formula, symmetry, system, theory, remark, surface energy σ [J m⁻²]
CN2Ta2W, Amm2, "(010) surface plane, 13.2 Å film", r²SCAN, -, 3.58
Cu2Ni, Immm, "(001) surface plane, 11.2 Å film", PW91, doubtful: it includes the strain energy of another functional's geometry, 1.62
HfNi4W, C2/m, "(100) surface plane, 11.7 Å film", GGA-PBEsol, -, 2.61
Al4As2PSb, R3m, "(11-20) surface plane, 4.1 Å film", GGA-PBE, -, 0.50
CuAl2-type NiTa2, -, "(101) surface plane, 3.8 Å film", LDA, -, 3.02
beta-CoGa, -, "(110) surface plane, 16.3 Å film", GGA-PBE, -, 1.35
NaCl-type SeSn, -, "(110) surface plane, 10.5 Å film", LDA, doubtful: it includes the strain energy of another functional's geometry, 0.56
Ge2NiTi, Pmn2_1, "(100) surface plane, 7.7 Å film", r²SCAN, -, 1.21